When the point defect Cu_Co in cubic CoSi₂ in Fm-3m, cubic is calculated with optB86b-vdW on r2SCAN geometries (remark: not checked against measurements), the solution energy (against bulk Cu and bulk Co) is 1.34 eV. When the point defect Al_Nb in tetragonal Nb₄N₃ in I4/mmm, tetragonal (the lowest of the inequivalent sites, rich limits set by the pure elements or spontaneous vacancies, ignoring other compounds) is calculated with r2SCAN (remark: not checked against measurements), the solution energy (Nb-rich, Al from bulk Al) is 0.76 eV and the solution energy (N-rich, Al from bulk Al) is -0.87 eV. When a single interstitial Hf atom in a-Ru₅₀Ta₅₀ (relaxed from the largest voids, mean over sites) is calculated with RPBE on r2SCAN geometries (remark: not checked against measurements; a learned potential made the glass), the solution energy (against bulk Hf) is 0.14 eV. We ran r2SCAN on r2SCAN+rVV10 geometries on one HF molecule in Si₂₇C₁₈O₄₅H₅₄ supercell representing low-k OSG (SiCOH) with 2 terminal methyls per 3 Si (at one cell's lowest site, centred 2.59 Å from the nearest atom of the undisturbed glass, closest contact H to O 1.72 Å) (remark: not checked against measurements; the glass is a bond-switching model) and found that its solution energy (from the free gas, negative if bound) is -0.46 eV. When the point defect Mg_Cu in tetragonal CuAl₂ in I4/mcm, tetragonal is calculated with PBEsol on r2SCAN geometries (remark: not checked against measurements), the solution energy (against bulk Mg and bulk Cu) is 1.67 eV. When a single interstitial Ru atom in a-HfSiO₄ (charge +3, Fermi level at mid-gap, mean over cells' lowest sites) is calculated with PBEsol on r2SCAN geometries (remark: not checked against measurements; a learned potential made the glass), the solution energy (against bulk Ru) is 4.73 eV and the solution energy (against a free Ru atom) is -3.04 eV. We ran optB86b-vdW on r2SCAN geometries on Au on Ti's site in TiAlN2 in I41/amd (an ordered alloy) (remark: not checked against measurements) and found that its solution energy (against bulk Au and bulk Ti) is 8.19 eV. We ran PBE0-D3(BJ) on r2SCAN+rVV10 geometries on one H2 molecule in amorphous Ga2O3 (at one cell's lowest site, centred 2.44 Å from the nearest atom of the undisturbed glass, closest contact H to O 2.29 Å) (remark: not checked against measurements; a learned potential made the glass; for the intact gas, which may also react with the glass) and found that its solution energy (from the free gas, negative if bound) is 0.01 eV. We ran r2SCAN+rVV10 on one NH3 molecule in fluorinated silica glass (SiOF) at 7 at.% F (simulated as Si₃₆F₈O₆₈) (at one cell's lowest site, centred 2.38 Å from the nearest atom of the undisturbed glass, closest contact N to Si 2.05 Å) (remark: not checked against measurements; the glass is a bond-switching model) and found that its solution energy (from the free gas, negative if bound) is -0.63 eV and its zero-point correction to the solution energy is 0.16 eV. When interstitial Cl in IrAl in Pm-3m (most stable site, Cl next to 2 Al and 2 Ir, Cl taken from HCl with release of H2) is calculated with r2SCAN (remark: not checked against measurements; the real crystal is probably full of vacancies, unlike this ideal one; the small cell strains the interstitial, raising its energy), the solution energy (without zero-point energy) is 9.51 eV and the solution energy (with zero-point energy) is 9.54 eV. When the point defect Cu_C in cubic TaC in Fm-3m, cubic is calculated with optB86b-vdW on r2SCAN geometries (remark: not checked against measurements), the solution energy (against bulk Cu and diamond) is 3.17 eV. We ran PBE0-D3(BJ) on r2SCAN+rVV10 geometries on one N2 molecule in borophosphosilicate glass with three B and two P to 14 Si (modelled as Si28B6P4O75) (at one cell's lowest site, centred 2.82 Å from the nearest atom of the undisturbed glass, closest contact N to O 2.91 Å) (remark: not checked against measurements; the glass is a bond-switching model) and found that its solution energy (from the free gas, negative if bound) is -0.16 eV. We ran PBEsol on r2SCAN geometries on Ru on N's site in HfN in Fm-3m (rich limits set by the pure elements or spontaneous vacancies, ignoring other compounds) (remark: not checked against measurements) and found that its solution energy (Hf-rich, Ru from bulk Ru) is 4.28 eV and its solution energy (N-rich, Ru from bulk Ru) is 6.18 eV. We ran PBEsol on rescaled r2SCAN geometries on O bound to the Ta vacancy in trigonal Ta₂N in P-31m, trigonal (O next to 5 Ta and 2 N, including the vacancy's formation, O taken from O2 gas, removed Ta referred to the pure element) (remark: not checked against measurements) and found that its solution energy (without zero-point energy) is -0.56 eV and its solution energy (with zero-point energy from r2SCAN) is -0.53 eV. We ran r2SCAN+rVV10 on one Ne atom in HfO₂ in the amorphous state (at one cell's lowest site, centred 2.29 Å from the nearest atom of the undisturbed glass, closest contact Ne to O 2.43 Å) (remark: not checked against measurements; a learned potential made the glass) and found that its solution energy (from the free gas, negative if bound) is 0.31 eV and its zero-point correction to the solution energy is 0.03 eV. When the point defect Nᵢ in orthorhombic TiSi₂ in Fddd, orthorhombic (most stable site, N next to 2 Si and 1 Ti, N taken from N2 gas) is calculated with r2SCAN (remark: not checked against measurements), the solution energy (without zero-point energy) is 0.57 eV and the solution energy (with zero-point energy) is 0.60 eV.